{"formula": "Y8GaAl2", "sg": "C2/m, monoclinic", "xc": "r2SCAN", "electric field gradient Vzz at Ga [×10²¹ V/m²]": 1.83, "ηQ(Ga)": 0.56, "magnitude of the Ga quadrupole coupling constant [MHz]": 7.56, "highest nuclear quadrupole resonance frequency of gallium [MHz]": 3.97}
{"formula": "TaNbRuPt", "sg": "Pmmm", "xc": "r2SCAN", "electric field gradient Vzz at Ru [×10²¹ V/m²]": 1.73, "magnitude of the Ru quadrupole coupling constant [MHz]": 19.2, "highest nuclear quadrupole resonance frequency of ruthenium [MHz]": 5.49}
{"formula": "Ir2AgB2", "sg": "I4/mmm, tetragonal", "xc": "r2SCAN", "electric field gradient Vzz at Ir [×10²¹ V/m²]": 12.6, "ηQ(Ir)": 0.00, "magnitude of the Ir quadrupole coupling constant [MHz]": 248, "highest nuclear quadrupole resonance frequency of iridium [MHz]": 124}
{"formula": "ScZr2NiIr2Al3", "sg": "Amm2, orthorhombic", "xc": "r2SCAN", "electric field gradient Vzz at Ir [×10²¹ V/m²]": 39.8, "ηQ(Ir)": 0.05, "magnitude of the Ir quadrupole coupling constant [MHz]": 785, "highest nuclear quadrupole resonance frequency of iridium [MHz]": 393}
{"formula": "Ti4AuInN2", "sg": "P-6m2, hexagonal", "xc": "r2SCAN", "electric field gradient Vzz at Au [×10²¹ V/m²]": -38.1, "ηQ(Au)": 0.00, "magnitude of the Au quadrupole coupling constant [MHz]": 504, "highest nuclear quadrupole resonance frequency of gold [MHz]": 252}
{"formula": "WCoPt2", "sg": "I4/mmm, tetragonal", "xc": "r2SCAN", "electric field gradient Vzz at Pt [×10²¹ V/m²]": -3.46, "ηQ(Pt)": 0.43}
{"formula": "Y2AuAl6Si4", "sg": "R-3m", "xc": "r2SCAN", "electric field gradient Vzz at Au [×10²¹ V/m²]": 7.85, "ηQ(Au)": 0.00, "magnitude of the Au quadrupole coupling constant [MHz]": 104, "highest nuclear quadrupole resonance frequency of gold [MHz]": 51.9}
{"formula": "LaCuAu2", "sg": "C2/c, monoclinic", "xc": "r2SCAN", "electric field gradient Vzz at Au [×10²¹ V/m²]": -19.8, "ηQ(Au)": 0.31, "magnitude of the Au quadrupole coupling constant [MHz]": 262, "highest nuclear quadrupole resonance frequency of gold [MHz]": 133}
{"formula": "Pt2Ga13", "sg": "P-1", "xc": "r2SCAN", "electric field gradient Vzz at Pt [×10²¹ V/m²]": -7.22, "ηQ(Pt)": 0.65}
{"formula": "Ni2RhAu", "sg": "P4/mmm, tetragonal", "xc": "r2SCAN", "electric field gradient Vzz at Rh [×10²¹ V/m²]": -0.55}
{"formula": "Hf3IrSi3", "sg": "C2/m, monoclinic", "xc": "r2SCAN", "electric field gradient Vzz at Ir [×10²¹ V/m²]": 13.7, "ηQ(Ir)": 0.72, "magnitude of the Ir quadrupole coupling constant [MHz]": 271, "highest nuclear quadrupole resonance frequency of iridium [MHz]": 147}
{"formula": "BaSrAuIn", "sg": "Amm2, orthorhombic", "xc": "r2SCAN", "electric field gradient Vzz at Au [×10²¹ V/m²]": 33.6, "ηQ(Au)": 0.78, "magnitude of the Au quadrupole coupling constant [MHz]": 445, "highest nuclear quadrupole resonance frequency of gold [MHz]": 244}
{"formula": "Ba2IrIn", "sg": "Cm, monoclinic", "xc": "r²SCAN+rVV10", "electric field gradient Vzz at Ir [×10²¹ V/m²]": -26.2, "ηQ(Ir)": 0.97, "magnitude of the Ir quadrupole coupling constant [MHz]": 518, "highest nuclear quadrupole resonance frequency of iridium [MHz]": 297, "electric field gradient Vzz at In [×10²¹ V/m²]": 20.3, "ηQ(In)": 0.81}
{"formula": "Zr4IrBi2", "sg": "I4/mcm", "xc": "r2SCAN", "electric field gradient Vzz at Ir [×10²¹ V/m²]": -3.65, "ηQ(Ir)": 0.00}
{"formula": "C14H18Br2HgN2", "sg": "P-1, triclinic", "xc": "r²SCAN+rVV10", "electric field gradient Vzz at Hg [×10²¹ V/m²]": -25.5, "ηQ(Hg)": 0.48, "magnitude of the Hg quadrupole coupling constant [MHz]": 239, "highest nuclear quadrupole resonance frequency of mercury [MHz]": 124}
{"formula": "Fe2IrCl8", "sg": "Cm, monoclinic", "xc": "r²SCAN+U+rVV10", "electric field gradient Vzz at Ir [×10²¹ V/m²]": 3.36, "ηQ(Ir)": 0.30, "magnitude of the Ir quadrupole coupling constant [MHz]": 66.3, "highest nuclear quadrupole resonance frequency of iridium [MHz]": 33.7}
{"formula": "MgIrAsO6", "sg": "P-31c, trigonal", "xc": "r2SCAN", "electric field gradient Vzz at Ir [×10²¹ V/m²]": 6.01, "ηQ(Ir)": 0.00}
{"formula": "AuSb2Se", "sg": "C2/m, monoclinic", "xc": "r2SCAN", "electric field gradient Vzz at Au [×10²¹ V/m²]": -5.27, "ηQ(Au)": 0.11, "magnitude of the Au quadrupole coupling constant [MHz]": 69.7, "highest nuclear quadrupole resonance frequency of gold [MHz]": 34.9}
{"formula": "Na3Ag3HgCl8", "sg": "R-3m", "xc": "r2SCAN", "electric field gradient Vzz at Hg [×10²¹ V/m²]": -0.192, "ηQ(Hg)": 0.00, "magnitude of the Hg quadrupole coupling constant [MHz]": 1.79, "highest nuclear quadrupole resonance frequency of mercury [MHz]": 0.896}
{"formula": "Sc4AuInC2", "sg": "P-6m2, hexagonal", "xc": "r2SCAN", "electric field gradient Vzz at Au [×10²¹ V/m²]": 5.55, "ηQ(Au)": 0.00, "magnitude of the Au quadrupole coupling constant [MHz]": 73.4, "highest nuclear quadrupole resonance frequency of gold [MHz]": 36.7}
{"formula": "K2HgSnSe4", "sg": "I-42m, tetragonal", "xc": "r²SCAN+rVV10", "electric field gradient Vzz at Hg [×10²¹ V/m²]": -10.5, "ηQ(Hg)": 0.00}
{"formula": "LaPtAl3", "sg": "Pnma", "xc": "r2SCAN", "electric field gradient Vzz at Pt [×10²¹ V/m²]": -6.42, "ηQ(Pt)": 0.53}
{"formula": "AuSc5Se4", "sg": "I4/m, tetragonal", "xc": "r2SCAN", "electric field gradient Vzz at Au [×10²¹ V/m²]": -14.0, "ηQ(Au)": 0.00, "magnitude of the Au quadrupole coupling constant [MHz]": 185, "highest nuclear quadrupole resonance frequency of gold [MHz]": 92.4}
{"formula": "Mg5AuZn4", "sg": "P4/mmm, tetragonal", "xc": "r2SCAN", "electric field gradient Vzz at Au [×10²¹ V/m²]": -2.68, "ηQ(Au)": 0.00, "magnitude of the Au quadrupole coupling constant [MHz]": 35.4, "highest nuclear quadrupole resonance frequency of gold [MHz]": 17.7}
{"formula": "La5Ir2Sb", "sg": "I4/mcm", "xc": "r2SCAN", "electric field gradient Vzz at Ir [×10²¹ V/m²]": 5.15, "ηQ(Ir)": 0.97, "magnitude of the Ir quadrupole coupling constant [MHz]": 102, "highest nuclear quadrupole resonance frequency of iridium [MHz]": 58.2}
{"formula": "Ba4GaSn3", "sg": "Pmm2, orthorhombic", "xc": "r2SCAN", "electric field gradient Vzz at Ga [×10²¹ V/m²]": -2.32, "ηQ(Ga)": 0.39, "magnitude of the Ga quadrupole coupling constant [MHz]": 9.60, "highest nuclear quadrupole resonance frequency of gallium [MHz]": 4.92}
{"formula": "Au2ZnSn", "sg": "Pmmn, orthorhombic", "xc": "r2SCAN", "electric field gradient Vzz at Au [×10²¹ V/m²]": 17.7, "ηQ(Au)": 0.98, "magnitude of the Au quadrupole coupling constant [MHz]": 234, "highest nuclear quadrupole resonance frequency of gold [MHz]": 134}
{"formula": "Sr2RhPt3Sn4", "sg": "P-4m2, tetragonal", "xc": "r2SCAN", "electric field gradient Vzz at Rh [×10²¹ V/m²]": 0.96}
{"formula": "BiSb2Te3", "sg": "P-3m1", "xc": "r²SCAN+rVV10", "electric field gradient Vzz at Bi [×10²¹ V/m²]": 5.05, "ηQ(Bi)": 0.00, "magnitude of the Bi quadrupole coupling constant [MHz]": 51.5, "highest nuclear quadrupole resonance frequency of bismuth [MHz]": 8.58}
{"formula": "Sc4Pt2AgAu", "sg": "R-3m, rhombohedral", "xc": "r2SCAN", "electric field gradient Vzz at Pt [×10²¹ V/m²]": 0.60, "ηQ(Pt)": 0.00, "electric field gradient Vzz at Au [×10²¹ V/m²]": 1.42, "ηQ(Au)": 0.00}
{"formula": "RbNaHg2Br6", "sg": "R-3", "xc": "r²SCAN+rVV10", "electric field gradient Vzz at Hg [×10²¹ V/m²]": 0.75, "ηQ(Hg)": 0.00, "magnitude of the Hg quadrupole coupling constant [MHz]": 7.02, "highest nuclear quadrupole resonance frequency of mercury [MHz]": 3.51}
{"formula": "Na2AuZn3", "sg": "R-3m, rhombohedral", "xc": "r2SCAN", "electric field gradient Vzz at Au [×10²¹ V/m²]": -12.2, "ηQ(Au)": 0.00}